{"formula": "hexagonal Hf2NiAsP (10-10) surface", "sg": "P63/mmc, #194", "case": "slab thickness = 9.8 Å", "xc": "r²SCAN", "surface energy [J/m2]": 1.91}
{"formula": "AlGaBi2V4O16", "sg": "P1", "xc": "PET-MAD-S 1.6+D3(BJ) (machine-learned potential)", "shear modulus (Hill average) [GPa]": 43.49, "Young's modulus (Hill average) [GPa]": 112.5, "highest zone-centre vibration of the computed cell [cm⁻¹]": 915.5, "energy of mixing from GaBiV2O8 and AlBiV2O8 in the P-1 structure [meV/atom]": 0.540, "Poisson's ratio (Hill average)": 0.294, "longitudinal speed of sound in a polycrystal [km/s]": 4.997}
{"formula": "Rb2KAs", "sg": "P63/mmc", "case": "(0001) surface, 10.7 Å film", "xc": "r²SCAN", "surface energy [J/m2]": 0.17}
{"formula": "orthorhombic AgZn4", "sg": "Immm, #71", "xc": "WC", "calculated band gap [eV]": 0.00}
{"formula": "SnTeS4", "sg": "Pmn21", "case": "sheet, 1 layer", "xc": "LDA", "electron affinity [eV]": 5.27}
{"formula": "tetragonal V5Cr4Ni (101) surface", "sg": "P4/mmm, #123", "case": "slab thickness = 8.5 Å", "xc": "LDA", "remark": "doubtful: it includes the strain energy of another functional's geometry", "surface energy [J/m2]": 3.51}
{"formula": "triclinic CsAg3Br6", "sg": "P1, #1", "case": "neutral Ag vacancy (6-fold site), supercell of 30 atoms", "xc": "TASK", "remark": "doubtful: the moment doesn't fit the electron count, so bands are partly filled on this k-mesh", "net spin moment of the cell [μB]": 0.827, "largest spin moment on one atom [μB]": 0.122}
{"formula": "Rb3MgH5", "sg": "I4/mcm", "case": "Sb substituting for Mg, 1 in 4", "xc": "r2SCAN+D3(BJ)", "net spin moment of the cell [μB]": 1, "largest spin moment on one atom [μB]": 0.241}
{"formula": "monoclinic CrPtNi3 (100) surface", "sg": "C2/m, #12", "case": "slab thickness = 6.3 Å", "xc": "HISS", "work function [eV]": 4.59}
{"formula": "orthorhombic Ta4Pd", "sg": "Fmmm, #69", "xc": "PET-MAD-S 1.6 (machine-learned potential)", "formation energy [eV/atom]": -0.11}
{"formula": "monoclinic Pd5Te2 (001) surface", "sg": "C2/m, #12", "case": "slab thickness = 11.8 Å", "xc": "PBEsol", "remark": "doubtful: a label or description may not fit the structure that was computed", "work function [eV]": 4.60}
{"formula": "cubic CsVCl6", "sg": "F-43m, #216", "xc": "r2SCAN+SOC", "remark": "doubtful", "hole mass (harmonic mean over directions) [m_e]": 3.080}
{"formula": "monoclinic W3GaAl3Ge2", "sg": "C2, #5", "xc": "PBEsol", "density of states within about 0.4 eV of the Fermi level [states/eV per atom]": 0.354}
{"formula": "trigonal BaCaPt2Ga2", "sg": "P-3m1, #164", "xc": "PBEsol", "volume [Å³/atom]": 22.6}
{"formula": "rock-salt SnTe", "sg": "Fm-3m", "experiment": "a = 6.28 Å (cubic), density = 6.445 g/cm³ (cubic, 298 K)", "xc": "PBEsol", "lattice constant a [Å]": 6.277, "density [g/cm³]": 6.615, "mean distance to the nearest neighbour [Å]": 3.139, "shortest distance between two atoms [Å]": 3.139}
{"formula": "tetragonal LuCu2Si2 (100) surface", "sg": "I4/mmm, #139", "case": "slab thickness = 5.8 Å", "xc": "PBEsol", "remark": "doubtful", "density of states within about 0.2 eV of the Fermi level [states/eV per atom]": 0.476}
{"formula": "trigonal NaIrS2 (10-10) surface", "sg": "P-3m1, #164", "case": "slab thickness = 6.3 Å", "xc": "HSEsol", "electron affinity [eV]": 4.48}
{"formula": "monoclinic Y2GeO5 (yttrium oxyorthogermanate)", "sg": "C2/c, #15", "case": "O-site Si (site 5 of 5), site fraction 1/20", "xc": "GW (G0W0 from r2SCAN)", "remark": "doubtful", "calculated widest gap near the Fermi level [eV]": 2.623}
{"formula": "trigonal ZrTa7C4", "sg": "P3m1, #156", "xc": "PBEsol", "bulk modulus [GPa]": 250}
{"formula": "orthorhombic Ir2Si", "sg": "Pnma, #62", "case": "Si-site Sn, site fraction 1/8", "xc": "AM05", "remark": "doubtful: it includes the strain energy of another functional's geometry", "substitution energy [eV]": 2.34}
{"formula": "monoclinic YAg9Bi2", "sg": "C2/m, #12", "case": "neutral Ag vacancy (site 1 of 3), supercell of 36 atoms", "xc": "HISS", "density of states within about 0.4 eV of the Fermi level [states/eV per atom]": 0.355}
{"formula": "rhombohedral Ir3Pt (11-20) surface", "sg": "R-3m, #166", "case": "slab thickness = 5.5 Å", "xc": "r²SCAN", "calculated band gap [eV]": 0.00}
{"formula": "tetragonal Ba2AgZn4Ge3", "sg": "P-4m2, #115", "case": "neutral Ag vacancy, supercell of 40 atoms", "xc": "r²SCAN", "mean outward shift of the defect site's first shell of neighbours [Å]": -0.088, "largest shift of a host atom [Å]": 0.104}
{"formula": "rhombohedral Ag4Cu3", "sg": "R-3m, #166", "case": "neutral N in an interstitial position, supercell of 28 atoms", "xc": "r2SCAN+SOC", "density of states within about 0.4 eV of the Fermi level [states/eV per atom]": 0.291}
{"formula": "trigonal NbW2SnS8", "sg": "P3m1, #156", "case": "neutral S vacancy (site 4 of 8), supercell of 36 atoms", "xc": "rVV10", "density of states within about 0.4 eV of the Fermi level [states/eV per atom]": 0.200}
{"formula": "orthorhombic Au5Ag4In2 (010) surface", "sg": "Pbam, #55", "case": "slab thickness = 9.3 Å", "xc": "HSE06", "remark": "doubtful", "density of states within about 0.2 eV of the Fermi level [states/eV per atom]": 0.329}
{"formula": "Rb2CdZn2O4", "sg": "C2/m", "case": "(110) surface, 9.8 Å film", "xc": "HSE06", "remark": "doubtful: the cells may differ in a second way, such as a distortion that only some of them made, so their differences needn't come from the stated change", "calculated smallest direct gap [eV]": 3.123}
{"formula": "hexagonal Ba3Sr2Al5Sn", "sg": "P-6m2, #187", "case": "neutral Sn-on-Al antisite defect (4-fold site), supercell of 33 atoms", "xc": "HSE06", "density of states within about 0.4 eV of the Fermi level [states/eV per atom]": 0.308}
{"formula": "tetragonal NbGa (001) surface", "sg": "I41/amd, #141", "case": "slab thickness = 14.8 Å", "xc": "r2SCAN+D3(BJ)-ATM", "calculated band gap [eV]": 0.00}
{"formula": "orthorhombic Zr3AlN", "sg": "Cmcm, #63", "xc": "vdW-DF3-opt1", "density of states within about 0.4 eV of the Fermi level [states/eV per atom]": 0.630}
{"formula": "cubic Ta3Al2C", "sg": "P4132, #213", "case": "Ta-site Mo, site fraction 1/12", "xc": "PBEsol", "calculated gap between filled and empty levels [eV]": 0.000}
{"formula": "monoclinic CdHg2Se3 (010) surface", "sg": "Cc, #9", "case": "slab thickness = 19.5 Å", "xc": "mBEEF", "remark": "doubtful: it includes the strain energy of another functional's geometry", "surface energy [J/m2]": 0.21}